DFT results

r²SCAN+D3(BJ) predicts that CaRh2GaGe (I4mm) has a density of states within about 0.2 eV of the Fermi energy of 0.392 states/eV per atom.
HISS gives Rh2Pt (Immm) a density of states within about 0.2 eV of the Fermi energy of 1.015 states/eV per atom and an average electron speed at the Fermi level of 5.380 10⁵ m/s.
HISS gives SrMgAl4 (P6/mmm) a density of states within about 0.2 eV of the Fermi energy of 0.377 states/eV per atom.
WC+SOC predicts that TiPd2 (I4/mmm) (+3% uniaxial strain along [100], other dimensions held) has a density of states within about 0.2 eV of the Fermi energy of 0.711 states/eV per atom and an average electron speed at the Fermi level of 3.099 10⁵ m/s.
DFT-LDA predicts that ZnYSn2 (P4/mmm) (on the lattice of MgYSn2) has a density of states within about 0.2 eV of the Fermi energy of 0.430 states/eV per atom and an average electron speed at the Fermi level of 7.345 10⁵ m/s.
HSE gives Y2Rh2In (Immm) a density of states within about 0.2 eV of the Fermi energy of 0.468 states/eV per atom, a Hill shear modulus of 32.30 GPa, an E_Hill of 88.06 GPa, a Poisson's ratio (Voigt–Reuss–Hill average) of 0.363, an isotropic aggregate VP of 4.388 km s⁻¹ and a polycrystalline shear wave velocity of 2.033 km s⁻¹.
GGA-PBEsol predicts that Mg2YN (R-3m) has a density of states within about 0.2 eV of the Fermi energy of 0.515 states/eV per atom, an average electron speed at the Fermi level of 2.885 10⁵ m/s, a Hill shear modulus of 25.90 GPa, an E_Hill of 67.44 GPa, an elastic stiffness c11 of 143.5 GPa and an elastic stiffness c12 of 36.49 GPa.
DFT-LDA gives cubic Laves phase NbCr2 a density of states within about 0.2 eV of the Fermi energy of 1.205 states/eV per atom.